Computed values

amorphous InGaZnO4, H atom (neighbours In at 1.73 Å (which has 3 O), In at 2.08 Å (5 O); nearest O at 2.40 and 2.80 Å) at an O vacancy with one H 3.5 Å away (charge -1; as H on metal; the missing O was bonded to 3 In and 1 Zn; the metals nearest to the vacant site are Zn at 1.5 Å, Zn at 1.7 Å, Zn at 1.8 Å, Zn at 2.4 Å and Zn at 3.2 Å)
functional: r2SCAN meta-GGA
remark: such values missed their lab check, which had only other elements; a learned potential made the glass; metals trap two of the electrons, and in HSE06 such forms are almost never as stable as charge +1; includes a lasting rearrangement of the glass
²H C_Q: 0.075 MHz
electric field gradient asymmetry parameter: 0.07